DFT results

## Sr$_2$NiO$_3$Cl (P4/nmm, no. 129)
r2SCAN+rVV10 results
remark: the magnetic order is undecided
maximum on-site magnetic moment: 0.90 μB
magnetisation μ$_{0M}$: 0.11 T
absolute spin polarisation at the Fermi level: 100 %
magnetic energy difference ΔE = E$_{other}$ − E$_{FM}$ (lowest-energy other order): 0.0 meV per magnetic atom

## CsCu$_3$S$_4$ (P6/mmm, no. 191)
r2SCAN+rVV10 results
remark: the magnetic order is undecided
maximum on-site magnetic moment: 0.22 μB
magnetisation μ$_{0M}$: 0.00 T
absolute spin polarisation at the Fermi level: 0.0 %
magnetic energy difference ΔE = E$_{other}$ − E$_{FM}$ (lowest-energy other order): -4 meV per magnetic atom